Simulation summary

crystal, space group, theory, remark, result
PtPb3Se2Te2, No. 6, GFN1-xTB (tight binding), doubtful: it relaxed to a cell whose proportions differ from the given one's by over 8%, lowest optical phonon at the zone centre (negative if imaginary) 22.12 cm⁻¹
Mg2Gd2Al, No. 43, PBE+U, -, largest spin moment on one atom 7.140 μB